crystal & symmetry & system & functional & remark & result \\
\hline
LaCo$_4$B$_4$ & P4$_2$/n & (001) facet, 7.5 Å slab & MS-PBEl & - & density of states within about 0.2 eV of the Fermi energy 0.590 states/eV per atom \\
Mg$_2$InN & R$\bar{3}$m & (11$\bar{2}$0) facet, 8.0 Å slab & DFT-r2SCAN & doubtful & density of states within about 0.2 eV of the Fermi energy 0.168 states/eV per atom \\
NbW & Amm2 & (110) surface, 8.3 Å film & r2SCAN+SOC & - & density of states within about 0.2 eV of the Fermi energy 0.851 states/eV per atom \\
Ti2CAs & R-3m & (11-20) surface, 9.5 Å film & DFT-HSE06 & - & density of states within about 0.2 eV of the Fermi energy 0.333 states/eV per atom \\
TiRuRhAl & F$\bar{4}$3m & - & DFT-PBEsol & - & density of states within about 0.2 eV of the Fermi energy 0.069 states/eV per atom; G$_{VRH}$ 128.0 GPa; polycrystalline Young's modulus (Hill) 323.4 GPa; C$_{11}$ 411.5 GPa; C$_{12}$ 136.0 GPa; C$_{44}$ 121.8 GPa \\
Hf$_6$Sb$_2$As & - & (10$\bar{1}$0)-oriented slab, around 13 Å in thickness, indices relative to the ordered structure's axes, outermost Hf exchanged for Zr & HISS & - & density of states within about 0.2 eV of the Fermi energy 0.470 states/eV per atom \\
Sc$_4$GaC$_2$Sb & P$\bar{6}$m2 & (11$\bar{2}$0) facet, 8.3 Å slab & DFT-HSE06 & - & density of states within about 0.2 eV of the Fermi energy 0.223 states/eV per atom \\
Fe$_2$PtNi & I4/mmm & (100) facet, 3.6 Å slab & DFT-HSE06 & - & density of states within about 0.2 eV of the Fermi energy 0.352 states/eV per atom; electron spin polarization in an energy window around E$_F$ -46.99 %; maximum atom-resolved spin moment 3.468 Bohr magnetons \\
V$_5$Ir & Cmmm & (010) facet, 6.2 Å slab & DFT-PBEsol & - & density of states within about 0.2 eV of the Fermi energy 1.449 states/eV per atom \\
LaYAu$_4$ & P4/mmm & (101) facet, 10.4 Å slab & DFT-HSE06 & - & density of states within about 0.2 eV of the Fermi energy 0.416 states/eV per atom \\
Mg3Zn2Sn & P4/mmm & - & PBEsol+D3(BJ) & - & density of states within about 0.2 eV of the Fermi energy 0.379 states/eV per atom \\
LaCuGa & P-62m & - & BEEF-vdW & - & density of states within about 0.2 eV of the Fermi energy 0.625 states/eV per atom \\